DFT results

1. NiAs-type iron(II) oxide, uniaxially strained by +4.5% along [112̄0], zero transverse strain: PET-OMat-S (machine-learned potential) (remark: doubtful: it relaxed to a cell whose proportions differ from the given one's by over 8%) energy relative to the unstrained cell 12.09 meV/atom, uniaxial stress, positive in tension 7.331 GPa
2. GeBiSbTe₄, 2D sheet, isotropic in-plane strain of -2%: HSE (remark: doubtful: it includes the strain energy of another functional's geometry) energy relative to the unstrained cell -0.439 meV/atom
3. CoNi3GeSi3 (Pm), -1% biaxial strain in the (001) plane: GFN1-xTB (tight binding) (remark: doubtful: it relaxed to a cell whose proportions differ from the given one's by over 8%) energy relative to the unstrained cell 1.323 meV/atom, mean in-plane stress, positive in tension -1.520 GPa
4. Ti2PdNiSi4 (Pm), +3.6% uniaxial strain along [001], other dimensions held: PET-OMat-S (machine-learned potential) energy relative to the unstrained cell 8.738 meV/atom, uniaxial stress, positive in tension 5.149 GPa
5. platinum(II) sulfide (PtS) (P4₂/mmc), +1.8% [110]/[001] shear strain: GGA-PBEsol energy relative to the unstrained cell 0.524 meV/atom, shear stress 0.510 GPa
6. GeSc₂Se₂Te₂ (I4̄m2), -3.6% biaxial strain parallel to (001): LDA energy relative to the unstrained cell 37.90 meV/atom, mean in-plane stress, positive in tension -7.556 GPa
7. beta-MoSi2 (P6222), +1.6% uniaxial strain along [1-100]: GGA-PBEsol energy relative to the unstrained cell 3.834 meV/atom, uniaxial stress, positive in tension 5.806 GPa
8. Ba-Pb compound BaPb₃ (R3̄m), -0.75% biaxial strain parallel to (0001): r²SCAN (remark: doubtful) energy relative to the unstrained cell 0.963 meV/atom
9. GaInAsSb (Pmm2), uniaxially strained by +2% along [010], zero transverse strain: PET-OMat-S (machine-learned potential) energy relative to the unstrained cell 3.147 meV/atom, uniaxial stress, positive in tension 1.661 GPa
10. tantalum chromium molybdenum nitride (TaCrMo₂N₄) (P6̄m2), [112̄0] axis strained uniaxially by -0.75%: PET-OMat-S (machine-learned potential) energy relative to the unstrained cell 0.826 meV/atom, uniaxial stress, positive in tension -3.617 GPa
11. GaAlP2 (P-4m2), +1% biaxial strain in the (001) plane: RPBE energy relative to the unstrained cell 1.682 meV/atom, mean in-plane stress, positive in tension 1.234 GPa
12. iron vanadate-II, +1.5% [010]/[001] shear strain: PET-OMat-S (machine-learned potential) energy relative to the unstrained cell 0.507 meV/atom, shear stress 0.842 GPa